Simulation summary

NaCdI₃ (sodium cadmium iodide) (R-3), under biaxial strain of -1% in the (0001) plane / RS-DDH / calculated band gap: 3.8 eV
ZrHg₂Sb (zirconium mercury antimonide) (I-4m2), -2.4% equibiaxial strain in (001), other strain components zero / SCAN+rVV10 / calculated band gap: 0.0 eV
In₂Ga₅PSb₆ (R3m), uniaxial [0001] strain of +1.2% / HSE06 hybrid DFT / calculated band gap: 0.0 eV
Lu-Co-Sn compound Lu₄Co₂Sn₅ (C2/m) / DFT (PBEsol) / calculated band gap: 0.0 eV
Co-Pt-Ni-Al compound Co₂Pt₂NiAl₅ (Amm2), uniaxial [010] strain of +1.2% / HSE06 hybrid DFT / calculated band gap: 0.0 eV
Co-Al compound Co₇Al (Fm-3m), +2.25% equibiaxial strain in (001), other strain components zero / r2SCAN meta-GGA / calculated band gap: 0.0 eV
Y₂InGaAl₃Sb₇ (Cm) / r2SCAN meta-GGA (remark: doubtful: the gap is so narrow that the bands may be crossed or inverted) / calculated band gap: 0.1 eV
tetragonal perovskite SrSnO₃, under biaxial strain of -1.5% in the (001) plane / N12 / calculated band gap: 2.3 eV; vs measured: unstrained SrSnO3 (Pnma): band gap 3.93 eV